Within r²SCAN on HSE06 geometries, Ru substituting for Ti in tetragonal SrTiO₃ (charge -1, spin 1/2, about C4h symmetry, nucleus: Ru with 6 O at 1.99 to 2.03 Å, part of the defect and with the most spin) (remark: not checked against measurements; some of the distortion may be the host's own) is found to have a ¹⁰¹Ru quadrupole coupling constant CQ of -141 MHz.